Computed values

sinoite (Si2N2O), Sc incorporated on the Si sublattice (Sc_Si), ground-state configuration in each charge state; HSE (remark: not checked against measurements); relaxation volume in charge state 0: 12.4 Å3
a-Si:H supercell of composition H12Si108 (hydrogen atomic fraction 10%), one Kr atom, at one cell's bottleneck, in a ring of 8 Si atoms, centred 1.65 Å from the nearest atom of the undisturbed glass, closest contact Kr to H 2.54 Å; rev-vdW-DF2 on r2SCAN+rVV10 geometries (remark: not checked against measurements; a learned potential made the glass; bonds of the glass change; a lower path may be missing); energy barrier for permeation from the gas phase to the highest saddle point on the most favourable path through the glass: 5.47 eV; migration energy Em (deepest site to the peak of the lowest-barrier path across the glass): 5.28 eV
wurtzite GaN, P–Fe defect pair (P_N–Fe_Ga), charge 0, spin 5/2, about C3v symmetry, nucleus: N with 3 Ga at 1.94 Å and 1 Fe at 1.95 Å, 1.95 Å from the atom with the most spin, mean of 3 alike; r2SCAN on HSE06 geometries; ¹⁴N nuclear quadrupole coupling constant: -1.15 MHz; N↑ − N↓ in the atom's Voronoi cell: 0.184 electrons
amorphous In-Ga-Zn-O (In:Ga:Zn = 3:2:1), Ga atom (neighbours O at 1.83, 1.89, 1.95 and 2.08 Å; H at 1.79 Å; nearest metal In at 3.06 Å; 1.79 Å from the defect) at an O vacancy holding one H (charge +1; as H on metal; the missing O was bonded to 1 In, 1 Ga and 1 Zn; nearest metals Ga at 1.8 Å, In at 2.1 Å, Zn at 2.3 Å, Ga at 3.1 Å and In at 3.7 Å); HSE06 on r2SCAN geometries (remark: such values missed their lab check; a learned potential made the glass); ⁷¹Ga quadrupole coupling constant (C_Q): -9.7 MHz; EFG asymmetry parameter η: 0.87